First-principles data

With HSE06 ΔSCF on r2SCAN+rVV10 geometries, we obtain for a surface Zr atom (bonded to 6 O, and to F of the adsorbate; 1.7 Å below the adsorbate-free surface's top heavy atom; one of 3 alike) beside reacted NF3 (split into NO (with O from the slab, with no bond to the surface) and 3 × F (on Zr)) on ZrO2(-111) (monoclinic, hydroxylated, bridging OH at 4.5 nm⁻²) (coverage 0.75 per nm²) (remark: its lab check passed, but had no case like this; other products may be lower; less sure for a transition metal in a compound) a core-level Zr 3d5/2 binding-energy shift (relative to the substrate's own line) of 0.28 eV.